Crystal; Space group; System; Method; Remark; Result; experiment
β1-NiZn; P4/mmm; -; r²SCAN+rVV10; -; "average DOS within approximately ±0.2 eV of the Fermi level 0.284 states/eV per atom; avg. Fermi velocity vF 7.407 10⁵ m/s"; -
tetragonal Pt2AgZn; P4/mmm; gold dopant on a silver site, 1 of 8 replaced; r²SCAN+SOC; -; average DOS within approximately ±0.4 eV of the Fermi level 0.368 states/eV per atom; -
(11-20) trigonal ordered LiCl0.5Br0.5 surface; P3m1; 16.0 Å thick film; MS2; -; valence band maximum below the vacuum level 7.46 eV; -
Sn4S5Se3; R3m; neutral S-on-Sn antisite (next to 3 S and 3 Se), 24-atom cell, from the pure elements; AM05; doubtful: it includes the strain energy of another functional's geometry; formation enthalpy 2.54 eV; -
rutile VO2; P42/mnm; Cl substituting for O, 1 in 16; DFT (PBE); -; "average DOS within approximately ±0.4 eV of the Fermi level 0.480 states/eV per atom; degree of spin polarisation around EF 70.99 %; total spin moment per cell 7.011 μB; maximum site-projected spin moment 1.250 μB"; -
(001) MgO surface; -; 4.2 Å thick film; DFT (r2SCAN); doubtful: it includes the strain energy of another functional's geometry; γ_surf 1.12 J/m2; surface energy 1.2 J/m² ((001) face, extrapolated to 0 K, cleavage or contact angle)
CsKBr2; -; (11-20) film, about 7 Å thick, with Tl for the outermost Cs; DFT (r2SCAN); -; valence band maximum below the vacuum level 5.92 eV; -
monoclinic Ir2SbAsS2; P21; -; DFT (PBE); -; "calculated largest energy gap near the Fermi level 1.188 eV; calculated highest occupied to lowest unoccupied eigenvalue gap 1.188 eV"; -
monoclinic Co6Ni2SiGe3; Pm; -; MACE-MPA-0 (machine-learned potential); -; B0 200 GPa; -
Cu; -; zinc on a lattice site, 1 of 27 replaced; PET-OMat-S (machine-learned potential); -; energy of substitution -0.27 eV; -
tetragonal NaZn2Ga2; I4/mmm; -; DFT-LDA; -; calculated electronic band gap 0.00 eV; -
InGaAl2P4; Cm; (010) surface, 3.9 Å film; DFT (PBE); doubtful: it includes the strain energy of another functional's geometry; γ_surf 0.60 J/m2; -
FeB-type TiSi; Pnma; -; vdW-DF-cx; -; average DOS within approximately ±0.2 eV of the Fermi level 0.308 states/eV per atom; -
monoclinic NbVO5; Cm; neutral oxygen vacancy (next to 1 Nb and 2 V), vs. pure elements, 28 atoms/cell; DFT (PBEsol); -; formation enthalpy 2.48 eV; -
GaP; -; neutral gallium on the phosphorus site, 32-atom simulation cell; DFT (PBEsol); doubtful: the moment doesn't fit the electron count, so bands are partly filled on this k-mesh; "total spin moment per cell 0.888 μB; maximum site-projected spin moment 0.141 μB"; -
(11-20) rhombohedral ordered Sn0.25Si0.25Ge0.5 surface; R3m; H-capped slab of thickness 8.4 Å; LAK; -; electron affinity 3.31 eV; -